Computed values

ordered NaBr0.8Cl0.2 [Immm] was studied in r2SCAN+rVV10 shifted to the HSE06 gap, where its onset of direct absorption at 1 per μm equals 5.62 eV, its calculated onset above band gap equals 0.09 eV, its onset of direct absorption at 10 per μm equals 6.41 eV, its direct absorption at 589 nm equals 0.00 per μm and its efficiency of an ideal solar cell 0.5 μm thick by direct absorption equals 0.0 %.

La2MnScSe5 [Cmc21] was studied in DFT-HSE06, where its calculated band gap equals 0.0 eV.

Within DFT-r2SCAN, Sc2Cu3Si [P63/mmc] is found to have a permittivity at 633 nm (ε1) of 0.86 and a permittivity at 633 nm (ε2) of 22.

Ba4Mg3Au [P4/mmm] was studied in DFT-r2SCAN, where its bulk modulus equals 20 GPa.

Within DFT-r2SCAN, BaAg2CuV2O8 [P-1] is found to have an electron mass (along a) of 23 m_e.

Within r2SCAN+rVV10, K2CaZnP2 [Ibam] is found to have an electron mass (along c) of 0.31 m_e, an electron mass (along a) of 0.36 m_e and an electron mass (along b) of 0.48 m_e.

Within r2SCAN+rVV10, La5Si2As2 [Cmce] is found to have an elastic constant (C11) of 118 GPa, an elastic constant (C12) of 37.4 GPa, an elastic constant (C13) of 41.7 GPa, an elastic constant (C22) of 125 GPa, an elastic constant (C23) of 38.5 GPa and an elastic constant (C33) of 119 GPa.

Within DFT-r2SCAN, Sr3AlGe2 [Pnma] is found to have an electrons per atom (filled shells, Al 3p) of 2.4, a band centre from the Fermi level (filled shells, Al 3p) of -2.89 eV, an electrons per atom (filled shells, Ge 4s) of 1.6, a band centre from the Fermi level (filled shells, Ge 4s) of -8.01 eV, an electrons per atom (filled shells, Ge 4p) of 3.9 and a band centre from the Fermi level (filled shells, Ge 4p) of -1.67 eV.

GaAtCl [C2/m] was studied in r2SCAN+rVV10, where its band centre from the valence band top (filled shells, Cl 3p) equals -2.58 eV.

VCrAlC [P-3m1] was studied in DFT-r2SCAN, where its mean Bader basin volume (V) equals 10.2 Å³, its mean Bader basin volume (Cr) equals 11.1 Å³, its mean Bader basin volume (Al) equals 15.2 Å³ and its mean Bader basin volume (C) equals 9.9 Å³.

The 119Sn nuclear gamma resonance (NGR) spectrum of BaSr2Ag2Sn2 [R-3m] was studied in DFT-r2SCAN, where its isomer shift against CaSnO3 or SnO2 (Sn) equals 1.84 mm/s, its quadrupole splitting (Sn) equals -0.01 mm/s, its field gradient Vzz (Sn) equals 0.129 ×10²¹ V/m² and its field gradient's asymmetry (Sn) equals 0.00.

CmSI [R-3m] was studied in r2SCAN+rVV10, where its electron density of states mass equals 9.1 m_e, its effective density of conduction states at 300 K equals 6.9e+20 per cm³, its distance to the next conduction band of its spin equals 0.00 eV, its hole mass equals 1.0 m_e, its hole density of states mass equals 1.1 m_e and its effective density of valence states at 300 K equals 2.8e+19 per cm³.